r2SCAN+rVV10 run on Na2LiAuTe2 in Pmc21 finished: atomic volume = 24.9 A^3/atom
r2SCAN+rVV10 run on Sr2CoH6I in R-3m, #166 finished: formation energy = -0.78 eV atom⁻¹
PBEsol, at 300 K with vibrations run on LuFe2B6 in Immm finished: atomic volume at 300 K with phonon contributions (PBEsol) = 8.55 A^3/atom
r2SCAN+rVV10 run on Bi2O2(C4O4) in C2/m, #12 finished: formation energy = -0.86 eV atom⁻¹